With r2SCAN, we obtain for the (010) surface of Ti3CuO [Cmcm] (ending in Ti over 2 O) a vacuum work function of 2.8 eV.
Calculations on the (001) surface of claudetite II (As2O3) [P21/c] (ending in AsO over AsO and O, from the bulk band edges) with r²SCAN+rVV10 yield an ionization potential (IP) of 6.1 eV.